Calculated properties

the gas-phase dissociative electron attachment e⁻ + 2-C5F8 → CF3CCCF2CF2⁻ (rearranged) + F, parent molecule: octafluoro-2-pentyne by PBE0-D3(BJ)//ωB97X-D3(BJ) (remark: not checked against measurements) => thermochemical threshold at 0 K 2.36 eV
the reaction TiBr4* + AlCl2* → AlBrCl2* + TiBr3* on Al-terminated Al3Ti(110) by harmonic transition-state theory on RPBE//rev-vdW-DF2 (remark: the program warned about an electronic state) => log10 k_fwd (s⁻¹ per site, unit coverages) at 200 °C 8.6, log10 k_fwd (s⁻¹ per site, unit coverages) at 300 °C 9.2, log10 k_fwd (s⁻¹ per site, unit coverages) at 400 °C 9.7, log10 of the reverse reaction rate per site in s⁻¹ at unit coverages and 300 °C 8.7
AlCpCl2 adsorbed on Al-terminated θ-CuAl2(001) by r²SCAN+rVV10//rev-vdW-DF2 (remark: the same calculation in rev-vdW-DF2 missed its lab check on binding energies) => harmonic ΔG_ads at 200 °C, 10 Pa -0.33 eV, harmonic ΔG_ads at 300 °C, 10 Pa -0.08 eV, harmonic ΔG_ads at 400 °C, 10 Pa 0.17 eV
amorphous SiO₂ with 4.1 OH groups/nm², O atom (in C4H8O; bonded to C, and to Si of the surface; accepting an H bond from O) of reacted butanal (inserted into a surface Si-O bond), coverage = 0.69/nm2 by r²SCAN+rVV10 (remark: one small patch, and a learned potential made the glass; the surface is metastable, as it has a lower form; other products may be lower) => bond distance R(O–C) 1.43 angstrom, d(O–Si_surf) 1.63 angstrom, H···A contact length of the accepted hydrogen bond (D = O) 1.90 angstrom, vertical offset Δz from the highest non-H atom of the pre-adsorption surface -0.9 angstrom
clean Si(001)-2x1, reaction SiH4(g) → SiH3* + H* (dissociative adsorption) at neighbouring atoms of two dimers in one row (bare Si and bare Si), lateral cell area of 2.36 nm² by HSE06-D3(BJ)//r²SCAN+rVV10 (remark: r2SCAN+rVV10 missed its lab check on barriers; a state with two lone dangling bonds may have a lower, spin-polarized form) => E_a (relative to the adsorbed state) 0.50 eV, relative energy of the transition state (zero = separated reactants) -0.05 eV, reverse reaction barrier 2.09 eV, E_a,overall (largest energy increase from any state to a later one) 0.50 eV
zinc-blende BP [F-43m], interstitial Cr, neutral, 1e20 defects/cm³, 300 K, relaxation-time approximation by r²SCAN + T-matrix and Boltzmann transport (remark: this method missed its lab check) => frequency up to which the spectral thermal conductivity integrates to 50% of κ_lat 3.3 THz, cutoff phonon mean free path for 50% accumulation of κ_lat 830 nm
the gas-phase reaction Pt(Me-amd)2 + H2O → Pt(OH)(Me-amd) + HMe-amd, Me-amd: N,N'-dimethylacetamidinato by r²SCAN-D4//PBE0-D3(BJ) (remark: not checked against measurements) => ΔH(298 K) of reaction 134.3 kJ/mol
parallel bilayer of InSe in AbbA AbbA stacking, biaxial strain ε = +1%, site order: bottom to top, uppercase = anion by optB86b-vdW (remark: not checked against measurements; sensitive to the choice of valence shells) => energy difference ΔE from the AbbA BccB stacking order 97.94 meV per unit cell, vertical separation between the closest atomic planes of neighboring layers 3.761 angstrom
clean W(110) vs. a-Si₃N₄ bearing 4.3 NH₂/nm² and 4.3 NH/nm², initial uptake of Mo(C6H6)2 after the inhibitor (dimethylamino)trimethylsilane (100 Pa; a full layer wherever it stays), gas-phase precursor at a pressure of 10 Pa by transition-state theory on rev-vdW-DF2//r²SCAN+rVV10 (no better than guessing on published processes) (remark: this method missed its lab check on sticking probabilities; first steps on ideal surfaces, not a film's selectivity; one patch of a glass that a learned potential made; the limits are for a further step that takes 1 s or no time; the slab has a lower form; this approach missed its lab check on selectivity; uptake on Si3N4 may be too low; uptake on W(110) is rough) => log10 uptake-rate ratio, W(110) over Si₃N₄, at 150 °C (lower bound) 0.8, log10 uptake-rate ratio, W(110) over Si₃N₄, at 250 °C (lower bound) 0.7, log10 uptake-rate ratio, W(110) over Si₃N₄, at 350 °C (lower bound) 0.7, upper limit of the common logarithm of the uptake rate on W(110) divided by that on Si₃N₄, 150 °C 4.4, upper limit of the common logarithm of the uptake rate on W(110) divided by that on Si₃N₄, 250 °C 3.5, upper limit of the common logarithm of the uptake rate on W(110) divided by that on Si₃N₄, 350 °C 2.9
the gas-phase ion-pair formation e⁻ + InF(OH)2 → InF(OH)⁺ + OH⁻ + e⁻ by ωB97M-V//ωB97X-D3(BJ) (remark: not checked against measurements) => thermochemical threshold at 0 K 10.08 eV
amorphous 4:2:3 indium-gallium-zinc oxide, In atom (bonded to 5 O; 2.88 Å from the defect) at interstitial H (charge -1; as a hydroxyl; nearest metals In at 2.3 Å, In at 2.5 Å, Zn at 2.5 Å, In at 2.6 Å and In at 2.8 Å) by HSE06 on r²SCAN geometries (remark: such values missed their lab check, which had only other elements; a learned potential made the glass; metals trap two of the electrons, and in HSE06 such forms are almost never as stable as charge +1) => ¹¹⁵In nuclear quadrupole coupling constant (C_Q) 133 MHz
zinc blende InAs [F4̄3m, cubic], arsenic vacancies, 1E20 defects/cc, defect charge +1, free-carrier scattering off by r²SCAN + T-matrix and Boltzmann transport (remark: this method missed its lab check on dopants that give free carriers; the defect's scattering is probably a little low; the host's gap nearly or wholly closes in this functional; a lower structure may have been missed; this charge state may not be the stable one) => relative reduction in κ_ph (300 K) 67 %, excess thermal resistivity at room temperature 83 m K/kW